Calculated properties

We ran DFT (PBE) on AlGa4P5 [I-4, #82] and found that its calculated direct band gap is 1.883 eV.